DFT (PBEsol) gives a 5-atom Al cluster on the bare, p(2×2)-reconstructed Si(100) surface with buckled dimers (lowest form found, unreacted with the surface) (remark: the same calculation in r2SCAN+rVV10 missed its lab check; the flat form isn't level) an energy to remove one atom from the cluster as an isolated adatom of 0.50 eV.
rev-vdW-DF2 predicts that Fe4 adsorbed on clean wurtzite ZnO(10-10) (lowest form found, unreacted with the surface) (remark: the same calculation in r2SCAN+rVV10 missed its lab check; rests on an intact structure that is metastable against reacting with the surface; the flat form isn't level) has an energy to remove one atom from the cluster as an isolated adatom of 1.23 eV and a reaction energy for dissociation into adsorbed fragments of 2 and 2 atoms of 1.97 eV.
r²SCAN+rVV10 predicts that the clean ZrN(100) surface with an adsorbed Zn_3 cluster (lowest form found, unreacted with the surface) (remark: this method missed its lab check; the program warned about an electronic state) has an energy to remove one atom from the cluster as an isolated adatom of 0.29 eV.
RPBE predicts that a Zn cluster with 6 atoms on θ-TaN(0001), the next N sites being fully occupied by NH (lowest form found, unreacted with the surface) (remark: the same calculation in r2SCAN+rVV10 missed its lab check; a larger cell may hold a lower, longer shape; an idealized termination) has an energy to remove one atom from the cluster as an isolated adatom of 0.11 eV.
DFT (PBEsol) gives Mo_5/m-WO3(001) (clean surface) (lowest form found, unreacted with the surface) (remark: the same calculation in r2SCAN+rVV10 missed its lab check; an atom lies within the surface; may include a change of the surface itself; includes the cost of raising sunken adatoms to the surface; rests on an intact structure that is metastable against reacting with the surface) an energy to remove one atom from the cluster as an isolated adatom of -0.77 eV.
r²SCAN+rVV10 predicts that the clean GaAs(110) surface with an adsorbed Mn_3 cluster (lowest form found, unreacted with the surface) (remark: this method missed its lab check; an atom lies within the surface; may include a change of the surface itself; includes a change of depth between the clusters; rests on an intact structure that is metastable against reacting with the surface) has an energy to remove one atom from the cluster as an isolated adatom of 0.34 eV.
r²SCAN+rVV10 predicts that a 6-atom W cluster on bare rutile TiO2(110) (lowest form found, unreacted with the surface) (remark: this method missed its lab check; rests on an intact structure that is metastable against reacting with the surface; the program warned about an electronic state; depends on the slab's thickness) has an energy to remove one atom from the cluster as an isolated adatom of 2.19 eV.